Computed values

1. cubic BaSrTi2O6 in Fm-3m, cubic, -2% biaxial strain in the (111) plane: DFT (PBEsol) conduction-band effective mass 0.53 m_0
2. monoclinic WMoSi4 in P2, monoclinic, +1.5% uniaxial strain along [100]: DFT (PBEsol) total energy per atom referenced to zero strain 3.510 meV per atom, applied uniaxial stress (σ > 0 for tension) 5.656 GPa
3. V3Te2Se in P-6m2: WC magnetization M 0.9 μB per atom
4. trigonal Ti2NbAlC2 in P3m1, trigonal: SevenNet-0 (machine-learned potential) lowest zone-center optical phonon frequency (negative if imaginary) 47.92 cm⁻¹